VCrCl4I2 [C2/m, No. 12] | r²SCAN+rVV10 (remark: not the ground state) | V/N: 28 Å^3/atom
Ti2C, (100) film, about 10 Å thick | DFT-HSE06 | work function Φ: 2.5 eV
TlMnSbI6 [P312], (11-20) surface, 15.0 Å film | DFT-HSE06 | mean distance to the closest neighbouring atom: 2.878 Å | film thickness (nucleus to nucleus): 14.53 Å | minimum nearest-neighbour distance: 2.671 Å
Be6NiZn [R-3m, No. 166], (11-20) facet, 7.3 Å thick film | DFT-PBEsol | surface energy γ: 1.9 J/m2
Rh3NiB2 [C2/m, No. 12], (100) facet, 10.9 Å thick film | DFT-PBEsol | electronic DOS in a window of about ±0.2 eV centered on the Fermi energy: 0.919 states/eV per atom
ZrAgAl [I4mm, No. 107] | DFT-PBEsol | bulk modulus K: 116 GPa
ZrPdNiSn [F-43m], (110) surface, 9.1 Å film | vdW-DF3-opt2 (remark: doubtful: it includes the strain energy of another functional's geometry) | surface energy γ: 1.6 J/m2
BaRuZnP [P4/nmm, No. 129], (100) facet, 5.9 Å thick film | DFT-r2SCAN | work function Φ: 3.2 eV
InAl2As3 [Cc, No. 9] | DFT (LDA) | harmonic average of the effective mass of holes over crystal directions: 0.153 m₀
Na4MgSi2Se6 [C2, No. 5] | DFT-HSE06 | avg. distance from Si to its 4 NNs: 2.286 Å
Sc4Zr5 [I4/mmm, No. 139], (110) facet, 13.5 Å thick film | DFT-r2SCAN | work function Φ: 3.1 eV
rhombohedral BiAlO3, aluminum-site zirconium (Zr(Al)), substitution level 1/8 | DFT-HSE06 | calculated width of the largest electronic gap close to EF: 3.787 eV | calculated HOMO-LUMO gap: 0.000 eV
NbAu2Ag, (110) film, thickness ≈ 8 Å, Cu substituted for the outermost Ag | DFT-PBEsol | mean distance to the closest neighbouring atom: 2.746 Å | thickness between the outermost atoms: 6.018 Å | substituent–host nearest-neighbor distance in the film: 2.683 Å
VCo2Sn3 [Cmmm, No. 65] | DFT-PBEsol | electronic DOS in a window of about ±0.4 eV centered on the Fermi energy: 0.963 states/eV per atom | spin polarisation near the Fermi level: 24.54 % | largest on-site spin moment: 1.205 Bohr magnetons
BaRuCoO5 [C2/c, No. 15], neutral oxygen vacancy (V(O)) (site 1 of 3), 32 atoms/cell | B3LYP (remark: doubtful) | calculated width of the largest electronic gap close to EF: 1.464 eV | calculated HOMO-LUMO gap: 1.464 eV | net magnetic moment of the simulation cell (spin only): 4 Bohr magnetons | largest on-site spin moment: 2.865 Bohr magnetons
Nb8Au [I4/mmm, No. 139], (100) facet, 9.7 Å thick film | SOGGA (remark: doubtful: it includes the strain energy of another functional's geometry) | surface energy γ: 3.2 J/m2
Cs2TaBr6 [Fm-3m] | rev-vdW-DF2 | electronic DOS in a window of about ±0.4 eV centered on the Fermi energy: 0.788 states/eV per atom
Cu2ZnSnS4 [Pmn21], Br substituting for S (site 1 of 3), 1 in 16 | DFT-r2SCAN | substitution energy: 0.8 eV
Nb2CN [Imm2, No. 44] | LAK | electronic DOS in a window of about ±0.4 eV centered on the Fermi energy: 0.488 states/eV per atom
α-quartz GeO2, germanium-site zinc (Zn(Ge)), substitution level 1/9 | DFT-HSE06 | substitution energy: 6.1 eV
Y2Sc2CSb2 [I4/mmm, No. 139] | DFT-PBEsol | bulk modulus K: 87 GPa
ZrS [P4/nmm, No. 129], (100) facet, 12.5 Å thick film | r²SCAN+SOC | surface energy γ: 1.3 J/m2
Ga2AlP3 [Cm, No. 8], neutral gallium vacancy (V(Ga)) (site 4 of 4), 36 atoms/cell | SOGGA (remark: doubtful: the moment doesn't fit the electron count, so bands are partly filled on this k-mesh) | calculated width of the largest electronic gap close to EF: 1.112 eV | calculated HOMO-LUMO gap: 0.000 eV
Ca8Rh [Fm-3m, No. 225], (111) facet, 6.4 Å thick film | DFT-PBEsol (remark: doubtful) | electronic DOS in a window of about ±0.2 eV centered on the Fermi energy: 0.821 states/eV per atom